{"compound": "ZnBeS₂", "space_group": "Cm, #8", "system": "(912) facet", "method": "DFT-r2SCAN", "surface energy per unit area [J/m^2]": 0.57}